Simulation summary

crystal; method; remark; O adsorbate energy [eV]
Os(0001)-supported Os₃Ag overlayer (applied strain +1%, 300 °C, 1000 Pa); our DFT code (PBE); counted from water less hydrogen; -0.63
Rh(111) with a top layer of Pt₃Ru (temp. 250 °C, pressure 10000 Pa); our DFT code (PBE); counted from water less hydrogen; 1.17
slab of platinum on cobalt on ruthenium (0001) strained by −1% and held at 10000 Pa and 400 °C; RPBE; counted from water less hydrogen; 2.46
Cu(111) at +2% strain, 400 °C, 100 Pa; VASP (RPBE); counted from water less hydrogen; 0.96
Pt/Rh(111) under +0.5% strain at 180 °C and 10000 Pa; RPBE; counted from water less hydrogen; 1.98
Pt(111) with a top layer of Pt₃Ag (temp. 350 °C, pressure 100 Pa); VASP (RPBE); counted from water less hydrogen; 1.06
Cu/Rh(111), 250 °C, 100 Pa; our DFT code (PBE); counted from water less hydrogen; 0.65
Pt/Ru(0001), 300 °C, 10000 Pa; VASP (RPBE); counted from water less hydrogen; 1.92
Au3Ag/Au(111), 300 °C, 100 Pa; our DFT code (PBE); counted from water less hydrogen; 2.49
Au on Ag(111) at 1 Pa and 25 °C; our DFT code (PBE); counted from water less hydrogen; 2.69
Pt on Ir(111) at 10000 Pa and 250 °C; our DFT code (PBE); counted from water less hydrogen; 1.79
Rh(111)-supported Rh₃Sn overlayer (applied strain −1%, 90 °C, 100 Pa); our DFT code (PBE); counted from water less hydrogen; 1.15
Ru(0001) (T = 300 °C, p = 100 Pa); RPBE; counted from water less hydrogen; -0.20
Ir(111) with a top layer of Ru₃Pt (temp. 100 °C, pressure 1000 Pa); VASP (RPBE); counted from water less hydrogen; -0.12
Ir(111) (T = 150 °C, p = 100 Pa); our DFT code (PBE); counted from water less hydrogen; 0.98
Pt(111) (ε = +2%, T = 400 °C, p = 100 Pa); RPBE; counted from water less hydrogen; 1.34
Rh/Ir(111) under −0.3% strain at 110 °C and 100 Pa; our DFT code (PBE); counted from water less hydrogen; 0.70
Cu/Ru(0001) under −1% strain at 200 °C and 100 Pa; our DFT code (PBE); counted from water less hydrogen; 0.70
Ir overlayer on Re/Ru(0001) held at 100 Pa and 45 °C; VASP (RPBE); counted from water less hydrogen; 1.52
Os/Ni/Rh(111), 85 °C, 10000 Pa; RPBE; counted from water less hydrogen; -0.10
Os(0001) (ε = +2%, T = 25 °C, p = 1000 Pa); RPBE; counted from water less hydrogen; -0.20
Cu/Ni(111) under +1.5% strain at 160 °C and 100 Pa; VASP (RPBE); counted from water less hydrogen; 1.04
Os overlayer on Re/Ru(0001) held at 100 Pa and 400 °C; RPBE; counted from water less hydrogen; -0.02
Rh(111) (T = 100 °C, p = 100 Pa); our DFT code (PBE); counted from water less hydrogen; 0.68